DFT results

According to DFT-PBE, Zr2CrPd3 in P-3m1 has a net magnetization of 0.58 Bohr magnetons per atom. At the DFT (r2SCAN) level, U4Co7Si6 in Im-3m, #229 shows a net magnetization of 0.61 Bohr magnetons per atom. According to DFT (r2SCAN), lithium disilicate (Li2Si2O5) in I222, #23 has a net magnetization of 0.00 Bohr magnetons per atom. According to DFT-PBE, Lu3Ni in Pnma, #62 has a net magnetization of 0.00 Bohr magnetons per atom. At the DFT (r2SCAN) level, Fe2UO6 in P-31c, #163 shows a net magnetization of 0.00 Bohr magnetons per atom. According to r²SCAN+rVV10, Tl2PtI6 in P4/mnc, #128 has a net magnetization of 0.00 Bohr magnetons per atom. At the DFT (r2SCAN) level, Zr2TaAlB8 in P6/mmm, #191 shows a net magnetization of 0.00 Bohr magnetons per atom. According to DFT (r2SCAN), Li10Co2O7 in I-4m2, #119 has a net magnetization of 0.00 Bohr magnetons per atom. According to DFT (r2SCAN), manganese metavanadate (MnV2O6) in C2, #5 has a net magnetization of 0.00 Bohr magnetons per atom. According to DFT-PBE, KCu2NbSe4 in Ama2, #40 has a net magnetization of 0.00 Bohr magnetons per atom. At the DFT-PBE level, lead(II) selenide (PbSe) in R3m, #160 shows a net magnetization of 0.00 Bohr magnetons per atom. According to DFT (r2SCAN), SrNi4Si2 in I4/mcm has a net magnetization of 0.00 Bohr magnetons per atom. According to DFT (r2SCAN), RbBaGdH6 in P-3 (remark: the magnetic order is undecided) has a net magnetization of 0.78 Bohr magnetons per atom. According to r²SCAN+rVV10, CsMn2Be2As3 in Pmma, #51 has a net magnetization of 0.00 Bohr magnetons per atom. At the DFT (r2SCAN) level, Mg2Pt in I4/mcm, #140 shows a net magnetization of 0.00 Bohr magnetons per atom. At the DFT (r2SCAN) level, Hf4Mo3Al5 in P-6m2, #187 shows a net magnetization of 0.00 Bohr magnetons per atom. According to r²SCAN+D4, AlSb2Se2Br5 in P-1 has a net magnetization of 0.00 Bohr magnetons per atom. According to DFT (r2SCAN), Cr2SnO6 in P4_2/mnm, #136 has a net magnetization of 0.44 Bohr magnetons per atom. At the r²SCAN+rVV10 level, SOCl2 in P-1 shows a net magnetization of 0.00 Bohr magnetons per atom. According to DFT-PBE, P in I-43d has a net magnetization of 0.00 Bohr magnetons per atom. At the r²SCAN+rVV10 level, Ca3Cu2O4Br2 in I4/mmm shows a net magnetization of 0.00 Bohr magnetons per atom. According to r²SCAN+rVV10, Mg2ThBr6 in P3m1, #156 has a net magnetization of 0.00 Bohr magnetons per atom. According to r²SCAN+rVV10, Mg2CrAsSe in P4/nmm, #129 has a net magnetization of 0.00 Bohr magnetons per atom. According to DFT-PBE, Na4In3I13 in R3m, #160 has a net magnetization of 0.00 Bohr magnetons per atom.